Calculated properties

- Bi2Te2O5(TeO3)2 (P21/c): DFT (r2SCAN) net magnetization 0.00 μB per atom
- Ca3LaO4 (C2/m): DFT (r2SCAN) net magnetization 0.00 μB per atom
- barium bromoiodide (Pnma): r2SCAN+rVV10 net magnetization 0.00 μB per atom
- K2TeI2Cl4 (I4/m): r2SCAN+rVV10 net magnetization 0.00 μB per atom
- BaIr2Sb2 (P21/m): DFT (r2SCAN) net magnetization 0.00 μB per atom
- vulcanite (CuTe) (Pmmn): DFT-LDA net magnetization 0.00 μB per atom
- spinel Ho2CdS4: DFT (r2SCAN) (remark: 4f moments left out) net magnetization 0.00 μB per atom
- Ba3MgO4 (Pnma): r2SCAN+rVV10 net magnetization 0.00 μB per atom
- lithium zinc germanate (Pc): r2SCAN+rVV10 net magnetization 0.00 μB per atom
- BaHf4N6 (C2/m): DFT (r2SCAN) net magnetization 0.00 μB per atom
- Fe7Al12 (P-1): DFT (r2SCAN) net magnetization 0.00 μB per atom
- NdPdPt2B (P4mm): DFT (r2SCAN) (remark: 4f moments left out) net magnetization 0.00 μB per atom
- AlO(HNO3)13(XeF2)16(NO3)2(OH)·H2O (Cm): r2SCAN+D4 (remark: the magnetic order is undecided) net magnetization 0.02 μB per atom
- Pt2Ge5 (C2/c): DFT-LDA net magnetization 0.00 μB per atom
- BiGaTe2 (R3m): DFT (r2SCAN) net magnetization 0.00 μB per atom
- Ca16Sn15SiO48 (P-1): r2SCANh net magnetization 0.00 μB per atom
- TbCdSn2 (P4/mmm): DFT (r2SCAN) (remark: 4f moments left out) net magnetization 0.00 μB per atom
- lithium tellurate (P4122): r2SCAN+D4 net magnetization 0.00 μB per atom
- Al2Ge2O7 (C2/c): DFT (PBEsol) net magnetization 0.00 μB per atom
- Y11RhF36 (P1): PBE0 net magnetization 0.00 μB per atom
- CdGe2O5 (P-1): r2SCAN+rVV10 net magnetization 0.00 μB per atom
- Sc3C (R-3m): DFT (r2SCAN) net magnetization 0.00 μB per atom
- Sr3TiO5 (Pmmn): DFT (r2SCAN) net magnetization 0.00 μB per atom
- Rh4Ga13 (C2/m): revTPSS net magnetization 0.00 μB per atom